Computed values

Q: What does PET-MAD-S 1.6 (machine-learned potential) give for WTi₂VS₈ [Cmm2, no. 35] (+2.4% (001) biaxial strain)?
A: The strain energy is 11.99 meV/atom and the average in-plane stress (tensile positive) is 4.127 GPa.